Calculated properties

- HfSnS$_4$ in No. 156, -0.75% (0001) biaxial strain: vdW-DF-C09 strain energy E$_s$ 1.284 meV atom⁻¹, average in-plane stress (σ$_{xx}$ + σ$_{yy}$)/2 (tensile > 0) -1.241 GPa
- ordered Hg$_{0.5}$Zn$_{0.5}$S in No. 33, +2% (001) biaxial strain: PBEsol strain energy E$_s$ 6.570 meV atom⁻¹, average in-plane stress (σ$_{xx}$ + σ$_{yy}$)/2 (tensile > 0) 2.354 GPa
- stannite Cu$_2$ZnSiTe$_4$ in No. 121, +1.2% (100) biaxial strain: PBEsol strain energy E$_s$ 1.704 meV atom⁻¹, average in-plane stress (σ$_{xx}$ + σ$_{yy}$)/2 (tensile > 0) 0.866 GPa
- YScIn$_2$N$_4$ in No. 12, -1.2% (001) biaxial strain: r2SCAN strain energy E$_s$ 3.934 meV atom⁻¹, average in-plane stress (σ$_{xx}$ + σ$_{yy}$)/2 (tensile > 0) -4.252 GPa